Computed values

We ran r²SCAN on HfSiO4 (I41/amd) (+3% biaxial strain in the (001) plane) and found that its lattice strain Δd/d_0 of the (001) planes is -1.652 %.
When trigonal Pb2Se2SnTe (P-3m1) is calculated with HISS, the average volume per atom is 30.1 Å^3/atom.
When cubic Mo4ScTi (F-43m) is calculated with HSE, the electronic density of states near the Fermi level (within about 0.2 eV) is 0.624 states/eV per atom, the Hill shear modulus is 66.85 GPa, the Hill Young's modulus E_H is 179.9 GPa, the c11 is 265.9 GPa, the c12 is 158.8 GPa and the c44 is 77.52 GPa.
When tetragonal Br6In2Se (I4/m) is calculated with GGA-PBEsol, the average electron effective mass is 0.46 m_0.
We ran rMS-RPBEl on cubic AuNNb3 (Pm-3m) and found that its electronic density of states near the Fermi level (within about 0.2 eV) is 0.832 states/eV per atom.
We ran HSE on LaMn2Ge2N (Cmmm) and found that its net spin moment is 0.00 Bohr magnetons per atom.
We ran GGA-PBEsol on Sr5BaO6 (C2/m) and found that its heat of formation is -2.76 eV per atom.
We ran r²SCAN+D3(BJ) on hexagonal SZn (P63mc) ((0001) biaxial strain, ε = +2%) and found that its energy difference ΔE with respect to the unstrained lattice is 7.728 meV per atom and its mean in-plane stress (negative in compression) is 3.134 GPa.
When FeF4 (Cmmm) (+0.75% uniaxial strain along [100]) is calculated with DFT-LDA (remark: not the ground state), the maximum site-projected spin moment is 3.085 Bohr magnetons.
We ran HSE on rhombohedral AlIn5P6 (R3) and found that its theoretical electronic band gap is 1.82 eV.
We ran r²SCAN on rhombohedral ordered Sc0.5Al0.5N (R-3m) and found that its lattice parameter along the a axis is 3.040 Å, its unit-cell parameter c is 14.77 Å, its density ρ is 4.213 g/cm³, its average nearest-neighbour interatomic distance is 2.116 Å, its shortest center-to-vertex distance in the N coordination polyhedron is 2.086 Å and its d_max from N to its first coordination shell is 2.205 Å.
We ran r²SCAN on GaB2P3 (P3m1) (+1.6% biaxial strain in the (0001) plane, other dimensions held) and found that its theoretical lowest direct band-gap energy E_dir is 1.414 eV.
We ran GGA-PBEsol on hexagonal C2SiZr (P63mc) and found that its density ρ is 4.508 g/cm³, its average nearest-neighbour interatomic distance is 1.951 Å, its lattice parameter along the a axis is 3.354 Å and its mean distance d_avg of the 4 nearest atoms from the Zr site is 2.135 Å.
We ran GGA-PBEsol on monoclinic AgAuO2Pb (C2/c) and found that its average electron effective mass is 0.42 m_0.
When BaPdSnSi2 (I4mm) is calculated with r²SCAN, the density ρ is 6.174 g/cm³, the average nearest-neighbour interatomic distance is 2.738 Å, the lattice parameter along the a axis is 4.618 Å, the unit-cell parameter c is 10.56 Å and the mean distance d_avg of the 5 nearest atoms from the Sn site is 2.792 Å.
We ran HSE on TiMn2 (I4/mmm) and found that its minimum optical phonon frequency ω_min at the Γ point (imaginary modes negative) is 235.2 cm-1.
When tetragonal LaMgSn (I4/mmm) is calculated with HSE, the electronic density of states near the Fermi level (within about 0.2 eV) is 0.411 states/eV per atom.
When trigonal Cd3PbS2Te2 (P3m1) is calculated with GGA-PBEsol (remark: without LO-TO splitting), the highest-frequency Γ mode without LO–TO splitting is 252 cm-1.
When tetragonal Al4AsS3 (I4/mmm) is calculated with HSEsol, the minimum optical phonon frequency ω_min at the Γ point (imaginary modes negative) is 87.62 cm-1.
When orthorhombic PbS4Sn3 (Cmmm) is calculated with GGA-PBEsol, the heat of formation is -0.48 eV per atom.
We ran r²SCAN on orthorhombic Ba2Cu3S5 (Cmmm) ((001) biaxial strain, ε = +3%) and found that its average volume per atom is 25.0 Å^3/atom.
We ran BEEF-vdW on cubic MoRe2Ti (Fm-3m) and found that its heat of formation is -0.29 eV per atom.
When tetragonal BeCd3S4 (I-42m) (cell parameters taken from BeCd3Se4) is calculated with HSE, the theoretical lowest direct band-gap energy E_dir is 2.278 eV.
When tetragonal AgNb2Ta3 (P4/mmm) is calculated with r²SCAN+SOC, the average volume per atom is 17.9 Å^3/atom.
When hexagonal CuMgP (P63mc) is calculated with GGA-PBEsol, the c13 is 58.24 GPa, the c33 is 118.5 GPa, the c44 is 51.21 GPa, the VRH Poisson's ratio is 0.302, the polycrystalline longitudinal sound velocity is 5.905 km s⁻¹ and the v_t (polycrystal) is 3.146 km s⁻¹.
When LaPtPb3 (I4mm) is calculated with r²SCAN, the density ρ is 11.06 g/cm³, the average nearest-neighbour interatomic distance is 2.851 Å, the lattice parameter along the a axis is 5.083 Å, the unit-cell parameter c is 11.11 Å and the mean first-shell distance ⟨R⟩ for the Pb site is 3.003 Å.
We ran GGA-PBEsol on tetragonal AgLa5 (P4/mmm) ((110) biaxial strain, ε = +1%) (remark: without LO-TO splitting) and found that its highest-frequency Γ mode without LO–TO splitting is 105 cm-1.
When trigonal Cd2OSe (P3m1) (at a pressure of 1 GPa) is calculated with MACE-MPA-0 (machine-learned potential), the minimum optical phonon frequency ω_min at the Γ point (imaginary modes negative) is 36.63 cm-1.
We ran PET-OMAD-S (machine-learned potential) on orthorhombic GaO (Imm2) and found that its minimum optical phonon frequency ω_min at the Γ point (imaginary modes negative) is 147.2 cm-1.
When trigonal F6Li2Si (P-31m) is calculated with GGA-PBEsol (remark: without LO-TO splitting), the highest-frequency Γ mode without LO–TO splitting is 687 cm-1.
When monoclinic N2O2S3 (C2/c) (at a pressure of 8 GPa) is calculated with HSE06+D3(BJ), the average volume per atom is 12.9 Å^3/atom.
We ran HSE on Cs2HgPbSe4 (I-4) and found that its theoretical lowest direct band-gap energy E_dir is 1.160 eV.